First-principles data

formula & space group & case & method & remark & result \\
\hline
Sn$_{5}$As$_{4}$P & I4/mmm & - & DFT (PBEsol) & - & V/N 23 A^3/atom \\
Sn$_{2}$S$_{3}$Te & P1 & Se incorporated on the Te sublattice (Se$_{Te}$) (site 1 of 2), 1 in 4 & r2SCAN+D3(BJ) & - & length of lattice vector a 3.751 Å; b-axis length 6.494 Å; lattice parameter c 12.99 Å; doped-site bond distance d$_{avg}$, averaged over the 3 nearest neighbours 2.707 Å; volumetric strain based on volume per atom -1.492 % \\
C11b Ti$_{2}$Pd & - & Au incorporated on the Pd sublattice (Au$_{Pd}$), 1 in 9 & DFT (r2SCAN) & - & average DOS within approximately ±0.4 eV of the Fermi level 0.714 states/eV per atom \\
Y$_{8}$Ge$_{3}$SbTe$_{4}$ & R$\bar{3}$m & neutral Te-on-Ge antisite (Te$_{Ge}$), 32-atom cell, from the pure elements & hybrid DFT (HSE06) & doubtful: it includes the strain energy of another functional's geometry & formation energy -0.9 eV \\
InAlPSb & P3m1 & Bi incorporated on the Sb sublattice (Bi$_{Sb}$), 25% Bi & DFT (r2SCAN) & - & average DOS within approximately ±0.4 eV of the Fermi level 0.086 states/eV per atom \\
silver gallium oxide (1 0 0) surface & Pna2$_{1}$ & 10.9 Å film & r2SCAN+rVV10 & - & VBM depth below vacuum 5.7 eV \\
χ-WCo$_{3}$ & - & Sb incorporated on the Co sublattice (Sb$_{Co}$), 1 in 18 & DFT (r2SCAN) & - & energy of substitution 1.7 eV \\
Fr$_{2}$Na$_{3}$I$_{5}$ (0 1 0) surface & C2/m & 7.4 Å film & HSE03 & - & calculated electronic band gap 3.5 eV \\
Hf$_{3}$ZrBi$_{2}$P$_{2}$ & P3m1 & - & PET-OMat-S (machine-learned potential) & - & G$_{Hill}$ 52.25 GPa; Hill Young's modulus E$_{H}$ 135.4 GPa; C$_{11}$ 155.5 GPa; C$_{12}$ 82.22 GPa; C$_{13}$ 85.70 GPa; C$_{33}$ 179.3 GPa \\
MgHgSe$_{2}$ (1 0 0) surface & Pna2$_{1}$ & 14.8 Å film & DFT (PBEsol) & - & VBM depth below vacuum 5.8 eV \\
Mg24CSe23 & R3 & - & hybrid DFT (HSE06) & - & calculated largest E$_{g}$ near the Fermi energy 1.457 eV; calculated energy separation between the highest filled and lowest empty states 0.000 eV; largest atomic spin magnetic moment 1.222 Bohr magnetons \\
AuCu$_{4}$Mg$_{2}$Zn$_{2}$ & Imm2 & - & v2-sregTM & - & average DOS within approximately ±0.4 eV of the Fermi level 0.287 states/eV per atom \\
Cu$_{2}$AsCl (11$\bar{2}$0) surface & P3m1 & 6.6 Å film & DFT (PBEsol) & - & WF 5.2 eV \\
BSi$_{2}$As (1 1 0) surface & I$\bar{4}$2d & 5.4 Å film & PBEsol+D3(BJ) & doubtful: it includes the strain energy of another functional's geometry & surface formation energy 2.0 J m⁻² \\
U$_{2}$O$_{2}$Cl$_{5}$ & Cmmm & - & DFT (PBEsol) & doubtful & calculated electronic band gap 0.0 eV \\
MoRh$_{3}$Zn$_{2}$ & P4/mmm & - & DFT-LDA & - & average DOS within approximately ±0.2 eV of the Fermi level 0.629 states/eV per atom \\
Cu$_{3}$Al$_{5}$ (1 0 0) surface & C2/m & 13.9 Å film & DFT (PBEsol) & doubtful & average DOS within approximately ±0.2 eV of the Fermi level 0.363 states/eV per atom \\
TiBi & P4/nmm & sheet, 1 layer & r2SCAN+D3(BJ) & - & cleaving energy 0.6 J m⁻² \\
Mg$_{2}$Y$_{3}$Sc & - & (101) surface slab, about 14 Å thick ({301} on the underlying tetragonal axes), with In for the outermost Mg & BEEF-vdW & - & average DOS within approximately ±0.2 eV of the Fermi level 1.421 states/eV per atom \\
BaMgAuGa$_{2}$ (1 0 0) surface & Imm2 & 8.9 Å film & HISS+SOC & - & average DOS within approximately ±0.2 eV of the Fermi level 0.599 states/eV per atom \\
WMo$_{2}$Se$_{3}$Te$_{3}$ & - & neutral Te-on-Se antisite (Te$_{Se}$) (next to 3 Mo) in a sheet, 27-atom cell, from the pure elements & DFT (r2SCAN) & - & formation energy 0.7 eV \\
CaPd2O4 & I41/a & - & MS2 & - & average DOS within approximately ±0.4 eV of the Fermi level 0.684 states/eV per atom \\
TaAl$_{6}$ & I4/mmm & - & EAM (force field) & doubtful: it relaxed to a cell whose proportions differ from the given one's by over 8% & frequency of the lowest Γ-point optical mode (negative values denote imaginary frequencies) 42.23 cm⁻¹ \\
Co$_{3}$Pd & P$\bar{6}$m2 & - & hybrid DFT (HSE06) & - & net magnetization 1.5 μB/atom \\
Tl6SI4 & P4/mnc & neutral Tl vacancy (site 1 of 2), 44-atom cell, from the pure elements & DFT (r2SCAN) & - & formation energy 1.9 eV \\
Ta$_{5}$Pt (1 0 0) surface & C2/m & 14.4 Å film & SG4 & doubtful: it includes the strain energy of another functional's geometry & surface formation energy 3.7 J m⁻² \\
FeAlF$_{6}$ & P$\bar{3}$1c & neutral interstitial Al (Al$_{i}$), 48-atom cell & DD-RSH-CAM & - & calculated energy separation between the highest filled and lowest empty states 4.528 eV; net μ$_{spin}$ per cell 27 Bohr magnetons; largest atomic spin magnetic moment 4.572 Bohr magnetons \\
Mg$_{2}$LaSi$_{2}$ & I4/mmm & As incorporated on the Si sublattice (As$_{Si}$), 4.17% As & vdW-DF & - & average DOS within approximately ±0.4 eV of the Fermi level 0.419 states/eV per atom \\
ScCoCuIn (1 1 0) surface & F$\bar{4}$3m & 6.6 Å film & DFT (PBEsol) & - & WF 4.1 eV \\
La$_{3}$Ni (1 0 0) surface & Pnma & 7.0 Å film & DFT (r2SCAN) & - & WF 2.8 eV \\
TaNb5W2 & I4/mmm & (100) surface, 6.9 Å film & PET-MAD-S 1.6 (machine-learned potential) & - & surface formation energy 2.6 J m⁻² \\
Ba$_{4}$C$_{2}$N$_{4}$Br$_{2}$ICl & P1 & - & evGW0@r2SCAN & - & calculated electronic band gap 5.6 eV \\